Formula	System	Functional	Smallest Ta–O_carboxyl WBI	WBI_max for Ta–O(carboxyl)	Ta–N(amine) Wiberg bond index	Lowest Ta–hydroxide bond order (Wiberg)	Highest WBI among the Ta–OH bonds	Ta–O(H2O) WBI
neutral complex [Ta(C₆H₆NO₆)(OH)₂(H₂O)] in water	pentagonal bipyramidal, singlet, ligand bound by 1 amine N and 3 carboxyl O; ligand, in any protonation state: nitrilotriacetate	ωB97M-V/SMD//B3LYP-D4 with no outer waters	0.51	0.60	0.37	0.89	1.04	0.39